{"formula": "SrCa2LaNi", "sg": "P4/mmm, No. 123", "case": "-0.75% equibiaxial strain in (100)", "xc": "SevenNet-l3i5 (machine-learned potential)", "lowest zone-centre optic mode frequency (negative when imaginary) [cm⁻¹]": -39.10}
{"formula": "ordered Cs0.5Na0.5InO", "sg": "Cm, No. 8", "xc": "HSE06", "lowest zone-centre optic mode frequency (negative when imaginary) [cm⁻¹]": 51.61}
{"formula": "ordered Sc3Si0.5Ge0.5C", "sg": "Fm-3m, No. 225", "case": "+1.6% (001) biaxial strain, out-of-plane dimension fixed", "xc": "SevenNet-0 (machine-learned potential)", "lowest zone-centre optic mode frequency (negative when imaginary) [cm⁻¹]": -107.3}
{"formula": "Ga2AlN3", "sg": "I-4m2, No. 119", "xc": "r2SCAN", "lowest zone-centre optic mode frequency (negative when imaginary) [cm⁻¹]": 177.8, "direction-averaged lattice contribution to the thermal conductivity at 300 K [W/mK]": 125.9, "lattice thermal conductivity perpendicular to the c axis at 300 K [W/mK]": 143.6, "lattice thermal conductivity (κxx + κyy + κzz)/3 at 300 K with one isotope per element [W/mK]": 138.8}
{"formula": "MgInBr2Cl", "sg": "P4/mmm, No. 123", "case": "uniaxial [110] strain of +3%, laterally clamped", "xc": "SevenNet-0 (machine-learned potential)", "lowest zone-centre optic mode frequency (negative when imaginary) [cm⁻¹]": -50.62}
{"formula": "VRhSn", "sg": "F-43m", "case": "on the lattice of TaRhSn", "xc": "PBEsol", "lowest zone-centre optic mode frequency (negative when imaginary) [cm⁻¹]": 169.0}
{"formula": "CuTlSSe", "sg": "I2_12_12_1, No. 24", "xc": "r2SCAN", "lowest zone-centre optic mode frequency (negative when imaginary) [cm⁻¹]": 49.31}
{"formula": "ordered Cd0.2Zn0.8Se0.8Te0.2", "sg": "R3m, No. 160", "case": "at 0.5 GPa", "xc": "PBEsol", "lowest zone-centre optic mode frequency (negative when imaginary) [cm⁻¹]": 23.96}
{"formula": "Ca4YScTe6", "sg": "C2/m, No. 12", "xc": "MACE-MPA-0 (machine-learned potential)", "lowest zone-centre optic mode frequency (negative when imaginary) [cm⁻¹]": 58.72}
{"formula": "NbCoNiSi2", "sg": "I-4m2", "xc": "r2SCAN", "lowest zone-centre optic mode frequency (negative when imaginary) [cm⁻¹]": 151.9}
{"formula": "Sn2PbSiO8", "sg": "Imm2, No. 44", "xc": "PET-MAD-S 1.6 (machine-learned potential)", "lowest zone-centre optic mode frequency (negative when imaginary) [cm⁻¹]": 78.42, "direction-averaged lattice contribution to the thermal conductivity at 300 K [W/mK]": 9.328, "lattice thermal conductivity (κxx + κyy + κzz)/3 at 300 K with one isotope per element [W/mK]": 9.431}
{"formula": "γ'-molybdenum monocarbide", "sg": "P6_3/mmc, No. 194", "xc": "PBEsol", "lowest zone-centre optic mode frequency (negative when imaginary) [cm⁻¹]": 151.1}
{"formula": "Au3Ag2", "sg": "C2/m, No. 12", "case": "-1.2% equibiaxial strain in (001)", "xc": "EAM (force field)", "lowest zone-centre optic mode frequency (negative when imaginary) [cm⁻¹]": 60.85}
{"formula": "ordered PtSSe0.5Te0.5", "sg": "P3m1, No. 156", "xc": "r2SCAN+rVV10", "lowest zone-centre optic mode frequency (negative when imaginary) [cm⁻¹]": 31.83}
{"formula": "Bi4Se2S", "sg": "R-3m", "case": "at 4.5 GPa", "xc": "r2SCAN+D3(BJ)", "lowest zone-centre optic mode frequency (negative when imaginary) [cm⁻¹]": 34.32}
{"formula": "MgHf2Rh", "sg": "P4mm, No. 99", "case": "at 6 GPa", "xc": "r2SCAN", "lowest zone-centre optic mode frequency (negative when imaginary) [cm⁻¹]": 123.8}
{"formula": "ordered Hg0.25Mg0.75S0.5Te0.5", "sg": "P3m1, No. 156", "xc": "PBEsol", "lowest zone-centre optic mode frequency (negative when imaginary) [cm⁻¹]": 21.99}
{"formula": "AgGa2SbTe2", "sg": "I-4m2, No. 119", "xc": "SevenNet-0 (machine-learned potential)", "lowest zone-centre optic mode frequency (negative when imaginary) [cm⁻¹]": 37.45}
{"formula": "ordered MgZn0.5Cd0.5HfO4", "sg": "Imm2, No. 44", "case": "using the Mg2ZnCdPt2O8 cell parameters", "xc": "PBE0", "lowest zone-centre optic mode frequency (negative when imaginary) [cm⁻¹]": 72.96}
{"formula": "Sc2GaAlN4", "sg": "P4/mmm", "case": "at 1.5 GPa", "xc": "PBEsol", "lowest zone-centre optic mode frequency (negative when imaginary) [cm⁻¹]": 120.6}
{"formula": "Mg2ZnN2", "sg": "I4/mmm, No. 139", "xc": "PBEsol", "lowest zone-centre optic mode frequency (negative when imaginary) [cm⁻¹]": 161.4, "direction-averaged lattice contribution to the thermal conductivity at 300 K [W/mK]": 16.88, "lattice thermal conductivity perpendicular to the c axis at 300 K [W/mK]": 15.88, "lattice thermal conductivity in the c direction at 300 K [W/mK]": 18.90, "lattice thermal conductivity (κxx + κyy + κzz)/3 at 300 K with one isotope per element [W/mK]": 18.02}
{"formula": "AgAlSiS4", "sg": "I-4, No. 82", "xc": "LDA", "lowest zone-centre optic mode frequency (negative when imaginary) [cm⁻¹]": 70.63}
{"formula": "Ta3Ni", "sg": "Pm-3n", "xc": "HSE06", "lowest zone-centre optic mode frequency (negative when imaginary) [cm⁻¹]": 89.47}
{"formula": "In6AlAs6Sb", "sg": "R3m, No. 160", "case": "using the In6AlP6Sb cell parameters", "xc": "r2SCAN", "lowest zone-centre optic mode frequency (negative when imaginary) [cm⁻¹]": 20.29}
{"formula": "ordered Hg0.4Zn0.6Se0.8Te0.2", "sg": "R3m, No. 160", "xc": "MACE-MPA-0 (machine-learned potential)", "lowest zone-centre optic mode frequency (negative when imaginary) [cm⁻¹]": 18.07}
{"formula": "Sc3IrGa2AlGe2", "sg": "Amm2, No. 38", "xc": "PET-OMAD-S (machine-learned potential)", "lowest zone-centre optic mode frequency (negative when imaginary) [cm⁻¹]": 111.0}
{"formula": "Ir2ZnAl", "sg": "P4/mmm, No. 123", "xc": "HSE03", "lowest zone-centre optic mode frequency (negative when imaginary) [cm⁻¹]": 113.9}
{"formula": "Au2AgIn", "sg": "P4/mmm, No. 123", "xc": "PET-MAD-S 1.6 (machine-learned potential)", "lowest zone-centre optic mode frequency (negative when imaginary) [cm⁻¹]": 54.12}
{"formula": "PbCrF6", "sg": "R-3, No. 148", "case": "using the CaCrF6 cell parameters", "xc": "SevenNet-0 (machine-learned potential)", "lowest zone-centre optic mode frequency (negative when imaginary) [cm⁻¹]": 70.68}
{"formula": "KLaSe2", "sg": "R-3m, No. 166", "case": "using the KSmSe2 cell parameters", "xc": "r2SCAN", "lowest zone-centre optic mode frequency (negative when imaginary) [cm⁻¹]": 104.2}
{"formula": "SrAlB2O6", "sg": "R-3, No. 148", "case": "using the SrInB2O6 cell parameters", "xc": "PBEsol", "lowest zone-centre optic mode frequency (negative when imaginary) [cm⁻¹]": -42.56}
{"formula": "silica (SiO2)", "sg": "C222_1, No. 20", "case": "+3.6% shear, axes [100] and [010]", "xc": "r2SCAN", "lowest zone-centre optic mode frequency (negative when imaginary) [cm⁻¹]": 54.86, "ε∞ (isotropic average)": 2.154, "mean long-wavelength refractive index": 1.468, "experiment": "unstrained SiO2 (amorphous, vitreous silica): refractive index 1.45; unstrained SiO2 (α-quartz, P3121): electronic permittivity 2.4"}